DFT results

With r²SCAN+rVV10, we obtain for a substrate-free HfO2 film with a thickness of 8 cation layers, cut parallel to the (011) plane of the polar Pca21 crystal (bulk P along [001], HCl surface density of 3 per 37 Å² on each of the two faces) (remark: not checked against measurements; it may have no barrier to the lower form; only metastable) an interplanar spacing of cation planes 1 and 2, indexed from the surface the polarization points toward of 1.696 Å, an interplanar spacing of cation planes 2 and 3, indexed from the surface the polarization points toward of 1.817 Å, an interplanar spacing of cation planes 3 and 4, indexed from the surface the polarization points toward of 1.799 Å, an interplanar spacing of cation planes 4 and 5, indexed from the surface the polarization points toward of 1.772 Å, an interplanar spacing of cation planes 5 and 6, indexed from the surface the polarization points toward of 1.819 Å and an interplanar spacing of cation planes 6 and 7, indexed from the surface the polarization points toward of 1.849 Å.

With r²SCAN+rVV10 on rev-vdW-DF2 geometries, we obtain for an ordered monolayer of the carboxylic acid C19H38O2 (R-COOH → RCOO* + ½ H2, R = octadecyl) on pristine (110) facet of Mo (coverage 4.09 molecules nm⁻², 2 per surface cell) (remark: not checked against measurements; a carboxylate has bent over, and binds through its carbon too) an energy change per molecule on reaction of the gas with the uncoated surface (negative if energy is released) of -3.96 eV.

With r²SCAN-D4/SMD//B3LYP-D4, we obtain for hydrolytic cleavage of the hafnium–oxygen bond of the HfO2 model compound Hf(OH)3-OHf(OH)3 by H2O in an aqueous medium (hydrolysis pathway, in pure water, 3 extra water molecules treated explicitly) (remark: this method missed its lab check; the change with temperature is unreliable; the metal has fewer neighbors than in many solids, so may react far more easily than its film; the metal may hold too few waters; ωB97M-V's barriers on metals are below measured ones; forms with a further bridge, which can be much lower, were left out) a per-bond log10 TST rate (rate in s⁻¹) in water alone at T = 80 °C of 3.9 and a per-bond log10 TST rate (rate in s⁻¹) in water alone at T = 160 °C of 5.4.

With rev-vdW-DF2, we obtain for surface-bound Ir(CH2CHCH2)2(CH2CCH2) on IrSi (011) in the b < a < c axis setting, Si-terminated (remark: this method missed its lab check) a formation energy, ΔE_form, using solid Ir, CH4 gas and H2 gas as references of 7.60 eV.

Calculations on the reaction O-H* + Ru(PhEt)(Et-chd) → O-Ru(PhEt)(Et-chd·H)* (Ru(PhEt)(Et-chd) = (1-ethyl-1,4-cyclohexadiene)(ethylbenzene)ruthenium) at a full inhibitor layer of bis(dimethylamino)dimethylsilane (bound by SiMe2(NMe2)2 + H* → SiC4H12N* + C2H7N; 0.7 per nm²) on methylated amorphous SiO2 (a model of SiOCH), with 2.8 Si-CH3 and 1.4 OH per nm² (1.45 nm² cell) with r²SCAN+rVV10 (remark: one patch of a glass that a learned potential made; the slab may have a lower form) yield a Bader charge on the reacting O atom in the transition state of -1.58 e, a Bader charge on the reacting H atom in the transition state of 0.10 e, a Bader charge on the reacting Ru atom in the transition state of 0.84 e and a Bader charge on the reacting C atom in the transition state of -0.06 e.

Calculations on a rock-salt MgO supercell with 1 of its 16 Mg atoms replaced by Be ((001) film at -1% biaxial strain, space group Cm, pseudocubic axes a ≤ b, single domain at 0 K and fixed strain) with r²SCAN+rVV10 with PBEsol's Born charges and ε∞ (remark: not checked against measurements; r2SCAN+rVV10 misses the rise in permittivity seen in real (Be,Mg)O films) yield a large-signal ε_r (E ⊥ film plane, ±1 MV/cm) of 10.7, an out-of-plane ΔP at 1 MV/cm (stiffer polarity) of 0.85 μC/cm2 and an energy stored per unit volume at a through-thickness field of 1 MV/cm of the stiffer polarity of 0.43 J/cm³.

With HSE06 hybrid DFT, we obtain for a regular C-C bond with added 2 H near the interface of SiO2 on the polar faces of 4H-SiC (model 4) (1.1 Å inside 4H-SiC from interface 1, SiO2/4H-SiC on the (0001) Si face) (remark: one site in one model; the defect moves or rebonds away from this site; not checked against measurements) a binding energy (positive if bound) relative to 2 separate atoms of interstitial H 7.2 Å into the 4H-SiC (Fermi level at the VBM of 4H-SiC) of 2.04 eV, a binding energy (positive if bound) relative to 2 separate atoms of interstitial H 7.2 Å into the 4H-SiC (Fermi level at mid-gap of 4H-SiC) of 4.53 eV and a binding energy (positive if bound) relative to 2 separate atoms of interstitial H 7.2 Å into the 4H-SiC (Fermi level at the CBM of 4H-SiC) of 2.22 eV.

With ωB97M-V//ωB97X-D3(BJ), we obtain for the gas-phase reaction ZrF4 + N2H4 → Zr(NH2NH)F3 + HF an Eckart-barrier tunneling enhancement factor at the highest saddle point at 100 °C of 1, an Eckart-barrier tunneling enhancement factor at the highest saddle point at 200 °C of 1, an Eckart-barrier tunneling enhancement factor at the highest saddle point at 300 °C of 1 and an Eckart-barrier tunneling enhancement factor at the highest saddle point at 400 °C of 1.